Computed values

compound	space group	functional	atomic volume [A^3/atom]
Mo3CrN4	P-3m1	DFT-PBEsol	9